compound, symmetry, system, functional, remark, result
a-HfO₂ (6.7 F/nm²), -, "Cl atom (bonded to 2 F, and to O of the surface) of intact adsorbed ClF3, θ = 0.84 nm⁻²", PBEsol ΔSCF on r²SCAN+rVV10 geometries, "its lab check passed, but had no case like this; one small patch, and a learned potential made the glass; the surface is metastable, as it has a lower form; partly dissociated, with a bond stretched by over 18%; at best metastable, as a reacted form is lower; less sure, as electrons probably drifted into a level that the hole pulls down", "core-level Cl 2p3/2 binding energy (from the vacuum level of the adsorbate-free surface, calibrated to one measured line) 209.41 eV"
Si–Ge bond oxidation in SiH₂(GeH₃)-GeH₃ (SiGe cluster model) by aqueous H₂O₂, -, "microsolvated with 1 extra H2O, 1 mol·L⁻¹ etchant, oxidation in a single step", B3LYP-D4/C-PCM, this method missed its lab check; ωB97M-V's barriers for Ge and SiGe are far above those from measured etch rates, Gibbs energy rise at 25 °C (between the two points that set ωB97M-V's barrier) 146.6 kJ/mol
perovskite BaZrO₃ with 1 La and 1 Na both substituting for Ba per 8 formula units, -, "lowest-energy configuration found, zero stress, space group P4̄m2, pseudocubic axes with a ≤ b ≤ c", PBEsol, the same calculation in PBEsol on the r2SCAN+rVV10 structure missed its lab check, optical permittivity along a 4.92; optical permittivity along b 4.92; optical permittivity along c 4.92
3C-SiC, F-43m, "Zn on Si's site, 3C polytype, charge 0, spin 1, about C3v symmetry, nucleus: Zn with 4 C at 1.96 to 2.09 Å, part of the defect, 2.08 Å from the atom with the most spin", DD-PBE0 on HSE06 geometries, the isotropic part lacks core polarization, isotropic ⁶⁷Zn hyperfine coupling a -36.8 MHz; axial ⁶⁷Zn hyperfine coupling b (A∥ = a + 2b) -5.83 MHz
Ti migration in bulk fcc Cu, -, -, PBEsol, the same calculation in r2SCAN missed its lab check, migration barrier of the pair of substitutional Ti and a vacancy on Cu sites 0.74 eV
gaseous Mn(EtCp)2, -, name: bis(ethylcyclopentadienyl)manganese, binary-encounter-Bethe (BEB) theory on G0W0 levels//ωB97X-D3(BJ), not checked against measurements; a ground state's spin is unsure, total electron-impact ionization cross section at 8 eV 0.337 Å²; total electron-impact ionization cross section at 10 eV 1.68 Å²; total electron-impact ionization cross section at 12 eV 3.36 Å²; total electron-impact ionization cross section at 15 eV 7.74 Å²; total electron-impact ionization cross section at 20 eV 16.4 Å²; total electron-impact ionization cross section at 30 eV 28.9 Å²
Al(CH₃)Cl₂ on the (101) face of Al/Cu-terminated θ-CuAl₂, -, -, rev-vdW-DF2, this method missed its lab check, "adsorption energy (negative if bound) -1.41 eV; formation energy (against Al(s), CH4(g), HCl(g) and H2(g)) -2.94 eV"
CuCl(110), -, "ligand transfer Cl* + Zn(CH3)2 → CH3* + ZnCl(CH3), which hands CH3 to a top Cu atom (originally bonded to 3 Cl), 1.60 nm^2 surface supercell", ωB97M-V//r²SCAN+rVV10, "not checked against measurements; the whole slab distorted, so it may not be the real surface", "adsorption energy before reaction (negative if bound) -0.31 eV; reaction energy (from the separated reactants to the adsorbed products, before desorption) -0.14 eV; reaction energy (from the separated reactants to the separated products, in the surface's lowest form found) 0.15 eV"
the aqueous cleavage of the Si-O bond of SiF3-OGa(OH)2(H2O) (a cluster model of a silicate of Ga) by F⁻, -, "3 further explicit waters, etchant at 1 mol/L, associative path", LC-ωPBE-D3(BJ)/SMD//B3LYP-D4, "this method missed its lab check; includes the metal's uptake of water; the metal may hold too few waters; forms with a further bridge, which can be much lower, were left out", "Gibbs energy of the third intermediate relative to the separated reactants (adduct, 25 °C) -30.3 kJ/mol; Gibbs energy of the fourth transition state relative to the separated reactants (H transfer, 25 °C) -24.6 kJ/mol; Gibbs energy of the fourth intermediate relative to the separated reactants (adduct, 25 °C) -23.8 kJ/mol; Gibbs energy of the fifth transition state relative to the separated reactants (Si-O breaks, 25 °C) 2.2 kJ/mol; Gibbs energy of the product complex relative to the separated reactants (25 °C) -14.5 kJ/mol"
AlH₃F(ads) → AlH₂F(ads) + H(ads) on RuAl(110) with mixed Al/Ru termination, -, -, rev-vdW-DF2, "the barrier may be too low, as DFT didn't follow the whole path", Al-H distance in the transition state (breaking bond) 2.48 Å; magnitude of the transition state's imaginary frequency (rigid slab) 413 cm-1; net Bader charge on the adsorbate in the transition state -0.17 e; zero-point correction to the forward barrier -0.05 eV
B3-type AlN with cation-site occupancies of 8.33% Be and 8.33% Zr, -, "0 GPa, Al₄₀Be₄Zr₄N₄₈ quasirandom supercell, single configuration", HSE06 on r²SCAN+rVV10 geometries, not checked against measurements, energy relative to the wurtzite phase 50.2 meV per formula unit
reaction MoH2(EtCp)2* → MoH2(cyclo[C(CH2CH2)CHCHCHCH])(EtCp)* + H* on Mo(110) precovered with 1.7 (EtCp) per nm², -, cell cross-section 1.75 nm^2, harmonic transition-state theory on r²SCAN+rVV10//rev-vdW-DF2, "the same calculation in rev-vdW-DF2 missed its lab check on clean surfaces' barriers; an adsorbate's ring lies on the surface, and has nearly left its metal; may be too fast, as any rise to the separated fragments isn't counted", log10 of the forward rate constant in s⁻¹ (200 °C) 1.1; log10 of the forward rate constant in s⁻¹ (300 °C) 3.0; log10 of the forward rate constant in s⁻¹ (400 °C) 4.4
"amorphous multicomponent oxide with In, Ga and Zn cations in a mole ratio of 3:1:2", -, "O atom (bonded to 3 In and 1 Ga; 3.24 Å from the defect) at interstitial H (charge +1; as a hydroxyl; nearest metals Ga at 2.3 Å, In at 2.7 Å, In at 2.7 Å, In at 2.9 Å and In at 2.9 Å)", r2SCAN, such values missed their lab check; a learned potential made the glass; includes a lasting rearrangement of the glass, quadrupole coupling C_Q of ¹⁷O 2.52 MHz; field-gradient asymmetry η 0.50
an extra Mo atom in amorphous sp²-bonded BN, -, "charge 0, mean over cells' lowest sites", HSE06 on r²SCAN geometries, not checked against measurements; the glass is a bond-switching model; the glass settled further in some cells, solution energy (against a free Mo atom) -2.80 eV
interstitial Ag atom in borosilicate glass with a B:Si ratio of 4:15, -, "q = 0 e, averaged over the simulation cells", r²SCAN+rVV10 on r²SCAN geometries, not checked against measurements; the glass is a bond-switching model, barrier to migrate 10 Å from its lowest site 0.35 eV
an O vacancy holding two H in amorphous InGaZnO4 of low density (4.75 g/cm³), -, -, HISS, a learned potential made the glass; not checked against measurements, "standard deviation over sites of the lowest single-hop barrier (charge 0, H moves among the metals) 0.30 eV"
"amorphous multicomponent oxide with In, Ga and Zn cations in a mole ratio of 1:4:1", -, "Ga atom (bonded to 4 O; 2.62 Å from the defect) at an O vacancy (charge 0; the missing O was bonded to 1 In, 1 Ga and 1 Zn; nearest metals In at 2.3 Å, Zn at 2.3 Å, Ga at 2.6 Å, Ga at 2.6 Å and Zn at 3.2 Å)", HSE06 on r²SCAN geometries, such values missed their lab check; a learned potential made the glass; it may ionize in a larger cell; includes a lasting rearrangement of the glass, quadrupole coupling C_Q of ⁷¹Ga 26.3 MHz
"hydroxylated α-cristobalite SiO₂(101) (single silanols, 4.9 OH/nm²)", -, "N atom (in C8H17CoN2; bonded to 2 C and Co; accepting an H bond from O; one of 2 alike) of the adsorbed product of the step O-H* + Co(iPr-amd)2 → O-Co(iPr-amd)* + HiPr-amd (iPr-amd = N,N'-diisopropylacetamidinato), θ = 0.61 nm⁻²", HSE06 ΔSCF on r²SCAN+rVV10 geometries, "its lab check passed, but had no case like this; the product may have lower forms", "core-level N 1s binding energy (from the vacuum level of the adsorbate-free surface, calibrated to one measured line) 403.28 eV"
hydroxylated α-phase Al₂O₃(0001) at 15.3 bridging OH per nm², -, "reaction O-H* + WCl6 → O-WCl5* + HCl (first ligand exchange), slab area 1.37 nm² per cell", HSE06-D3(BJ)//r²SCAN+rVV10, the saddle covers only a later part of the step, computed gap of the thin slab with its surface states (at the transition state) 2.51 eV
otherwise adsorbate-free InN(101̄0) surface, -, "reaction GaCl2* + H* → GaCl* + HCl(g) (elimination from an adsorbed fragment; the group's Cl leaves with the other site's H) at two bonded surface atoms (In-H and N-GaCl2), periodic surface cell, 1.61 nm²", r²SCAN+rVV10, the saddle covers only part of the step; the surface rearranged as it relaxed, zero-point correction to the activation barrier -0.02 eV
N₂OSi₂, "Cmc2₁, orthorhombic", "diffusion of interstitial Cr, path: the lowest for long-range travel along one line, charge +2", HSE06, a rival form or path lies close; not checked against measurements, migration volume (positive if pressure raises the barrier) -0.2 Å³
unsupported (101) nanosheet comprising 6 cationic layers of t-Hf₀.₅Zr₀.₅O₂ (P42/nmc), -, "indexed on the 3.6 × 3.6 × 5.2 Å cell, Hf and Zr in alternate planes, clean, 2 Dy-for-Hf substitution and 1 O vacancy per surface cell of 45 Å², dopants in the middle layers", r²SCAN+rVV10, not checked against measurements; the doped film is only metastable, "mean change on doping in the bond vectors of cation layer 1 (counted from the surface, mean of both faces) 0.20 Å; mean change on doping in the bond vectors of cation layer 2 (counted from the surface, mean of both faces) 0.28 Å; mean change on doping in the bond vectors of cation layer 3 (counted from the surface, mean of both faces) 0.22 Å"
Al(CH₃)₂* on Al/Rh-terminated RhAl(110) precovered with 7.9 CH₃/nm², -, cell cross-section 1.01 nm^2, r²SCAN+rVV10//rev-vdW-DF2, the same calculation in rev-vdW-DF2 missed its lab check on clean surfaces, "formation energy (against Al(s), CH4(g) and H2(g)) 0.85 eV; change in adsorption energy from the clean surface (positive if weaker) 1.07 eV"
"solid Cu(C8H23Si3)(C11H20N2) (C8H23Si3 has SMILES CC[Si-]([Si](C)(C)C)[Si](C)(C)C, C11H20N2 has SMILES CC(C)(C)n1[c-][n+](C(C)(C)C)cc1)", -, "molecular crystal, space group P1̄, Z = 2 in the primitive cell", rev-vdW-DF2, "this method missed its lab check on differences between like compounds; melting and decomposition are ignored; this method overstates metal-organics' vapor pressures, on average over tenfold; this functional's sublimation energies depend on the pseudopotentials", log10 of the vapor pressure in Pa (25 °C) -6.8; log10 of the vapor pressure in Pa (125 °C) -0.3; log10 of the vapor pressure in Pa (175 °C) 1.9; log10 of the vapor pressure in Pa (225 °C) 3.6; sublimation temperature at a vapor pressure of 1 Torr 454 K
amorphous HfAl2O5, -, "reaction Hf-O + HCl → Hf-Cl + H-O of one molecule with one Hf-O bond, at one 3.89 Å bond picked for a low transition state and for a low product, with the attacked Hf bonded to 6 O, and the leaving O to 1 Al and 2 Hf at angles of 64°, 67° and 134° to the bond", r²SCAN+rVV10, a learned potential made the glass; other bonds change too; the molecule falls apart with no barrier; the attacked bond doesn't fully break; counted from a lower form of the glass, zero-point correction to the reaction energy (from the free gas and the empty glass) 0.16 eV
"initially bare β-Si3N4(10-10), then modified (added HF: 0.8 per nm²)", -, "recoil ejection of H from the surface, momentum imparted along the outward normal to H lying 1.33 Å below the uppermost atom and held to the surface by 1 H-N bond, 1.32 nm² surface cell at 0 K", r²SCAN molecular dynamics, not checked against measurements, outward kinetic energy left to the H once it has escaped (estimated after a recoil of 4.832 eV) 0.07 eV; outward kinetic energy left to the H once it has escaped (estimated after a recoil of 6.222 eV) 1.69 eV
bilayer of GaSe-type Ga2SSe (Se-Ga-Ga-S from the bottom) on ZrS2 sliding from AbC AccA to AbC BaaB stacking, -, "site letters run upward, cations lowercase and anions uppercase, layers constrained to equal in-plane lattice constants", LDA, not checked against measurements, peak interlayer shear stress (out of AbC AccA stacking) 439 MPa
GaN, "P6₃mc, hexagonal", "Li interstitial at the perfect 1/3⟨11-20⟩(0001) screw dislocation, Burgers vector 1/3⟨11-20⟩, line along ⟨11-20⟩, core structure: shuffle set, in the middle of a six-membered ring, one defect per 12.7 Å of line", HSE06 on r²SCAN geometries, the same calculation in r2SCAN missed its lab check in Si, "binding energy to the dislocation (positive if they attract, charge +1) 0.18 eV"
wurtzite GaN with Zn on 25% of the cation sites and Ge on 25% of the cation sites, -, "stress-free, one quasi-random Ga24Zn12Ge12N48 cell", LDA, not checked against measurements, lattice constant a 3.156 Å; lattice constant c 5.150 Å
"aqueous-phase rupture of the Hf–O linkage in Hf(OH)₃-OHf(OH)₃, a cluster mimicking HfO₂, by HF₂⁻ in the presence of NH₄⁺", -, "pathway with the new ligand coordinating to the metal first, 3 additional explicit waters, preformed etchant complex at 1 mol/L", PBE0-D3(BJ)/SMD//B3LYP-D4, "this method missed its lab check; the metal has fewer neighbors than in many solids, so may react far more easily than its film; the metal may hold too few waters; ωB97M-V's barriers on metals are below measured ones; forms with a further bridge, which can be much lower, were left out", "Gibbs energy barrier at 25 °C (largest rise from the reactants or any minimum reached first) 50.9 kJ/mol; log10 of the Eyring rate per bond in s⁻¹ (25 °C, 1 mol/L of preassociated etchant) 3.9"
W(CH₃)₄(NH₂)₂ + NH₃ → W(CH₃)₃(NH₂)₃ + CH₄ (gas-phase protonolysis), -, -, transition-state theory with Eckart tunneling on PW6B95-D3(BJ)//ωB97X-D3(BJ), the same calculation in ωB97M-V missed its lab check on rates, "log10 of the rate constant in cm³ molecule⁻¹ s⁻¹ (100 °C, high-pressure limit) -22.8; log10 of the rate constant in cm³ molecule⁻¹ s⁻¹ (200 °C, high-pressure limit) -21.1; log10 of the rate constant in cm³ molecule⁻¹ s⁻¹ (300 °C, high-pressure limit) -19.9; log10 of the rate constant in cm³ molecule⁻¹ s⁻¹ (400 °C, high-pressure limit) -19.0"
Al₃Ru₂, "I4/mmm, tetragonal", "vacancy-mediated Ni diffusion, substitutional on the Ru site, paired with V_Ru", r2SCAN, -, Bader charge of Ni (at the transition state) -1.60 e; magnetic moment of Ni (at the transition state) 0 μB; relaxation volume (at the transition state) 1.2 Å³; shortest Ni-Al distance (at the transition state) 2.47 Å; shortest Ni-Ru distance (at the transition state) 2.96 Å